Li3Ag2Cu (Amm2, #38)
functional: DFT-r2SCAN
maximum distance from Ag to its first-shell neighbors: 2.874 Å

Mg4La2AuAg (Amm2, #38), +2.4% (010) biaxial strain
functional: DFT-r2SCAN
maximum distance from Ag to its first-shell neighbors: 3.254 Å
(010) out-of-plane strain: -2.998 %

AgTiSnS4 (Imma, #74), +2% [001] uniaxial strain
functional: DFT-r2SCAN
maximum distance from Ag to its first-shell neighbors: 2.529 Å
average Poisson strain: -0.819 %

Ag2PdO2 (Immm, #71), -1% (010) biaxial strain
functional: DFT-r2SCAN
maximum distance from Ag to its first-shell neighbors: 2.296 Å
(010) out-of-plane strain: 0.783 %